compound & symmetry & system & method & remark & result \\
\hline
gamma′-Ni3Al & Pm-3m & As substituting for Al, 1 in 8 & r2SCAN meta-GGA & - & ΔE$_{sub}$ 1.06 eV \\
MnAu$_3$ & Fmmm & - & DFT (PBEsol) & - & electronic density of states near the Fermi level (within about 0.4 eV) 0.409 states/eV per atom; largest local magnetic moment (spin contribution) 4.166 Bohr magnetons \\
InGaAlAsSb$_2$ & P1 & - & r2SCAN meta-GGA & - & volume per atom 28.8 Å^3/atom \\
fluorite-type AuAl$_2$ & - & manganese at the aluminum position, 1/16 substitution & DFT-LDA & - & electronic density of states near the Fermi level (within about 0.4 eV) 0.342 states/eV per atom; spin polarization around the Fermi energy -3.76 %; total magnetization of the cell 3.74 Bohr magnetons; largest local magnetic moment (spin contribution) 3.885 Bohr magnetons \\
TaW$_7$ & P-4m2 & - & r2SCAN meta-GGA & - & volume per atom 16.4 Å^3/atom \\
Na2ThP2 & P-3m1 & - & HSE06 hybrid DFT & - & formation energy -0.99 eV/atom \\
Ti$_2$Ga$_3$ (110) & P4/m & thickness t = 17.6 Å & BEEF-vdW & - & electronic density of states near the Fermi level (within about 0.2 eV) 0.707 states/eV per atom \\
ordered Ge$_{0.5}$Si$_{0.5}$C (100) & Ama2 & thickness t = 10.6 Å & rMS-RPBEl & - & work function Φ 4.76 eV \\
TaNb$_2$Si$_5$Ge & P1 & - & r2SCAN meta-GGA & - & electronic density of states near the Fermi level (within about 0.4 eV) 0.290 states/eV per atom; shear modulus (VRH average) 146.6 GPa; Young's modulus E in the Hill approximation 347.1 GPa; excess enthalpy over a mechanical mixture of C222 TaNb$_2$Ge$_6$ and C222 TaNb$_2$Si$_6$ 10.26 meV/atom; Poisson's ratio ν$_H$ in the Hill approximation 0.183; longitudinal sound speed in the polycrystalline material 7.226 km/s \\
SrCa3Rh & P-1 & neutral Ca vacancy (10-fold site), 30-atom cell & r2SCAN meta-GGA & doubtful: a label or description may not fit the structure that was computed & mean outward relaxation of the nearest neighbours around the defect 0.408 Å \\
PdBiS & P213 & I substituting for S, 1 in 8 & r2SCAN meta-GGA & - & unit-cell parameter a 6.421 Å; mean dopant–neighbour distance over the 4 closest atoms 2.815 Å; relative change in mean atomic volume 3.482 % \\
SrCo2N2 & I4/mcm & - & r2SCAN meta-GGA & - & volume per atom 15.0 Å^3/atom \\
Cs2PoAt6 & Fm-3m & - & optB88-vdW & - & conduction-band effective mass 0.22 mₑ \\
BiSbTe & Pnma & neutral missing antimony atom, periodic cell with 24 atoms & DFT (PBEsol) & - & computed E$_{gap}$ (HOMO-LUMO) 0.000 eV \\
SrCuSb (11-20) & P6$_3$/mmc & thickness t = 4.5 Å & optPBE-vdW & doubtful: it includes the strain energy of another functional's geometry & surface energy per unit area 0.79 J/m2 \\
litharge (PbO) & - & chromium at the lead position, 1/16 substitution & r2SCAN+rVV10 & doubtful: differences from other cells or methods may come from unequal k-meshes, smearings or other settings & largest local magnetic moment (spin contribution) 3.040 Bohr magnetons \\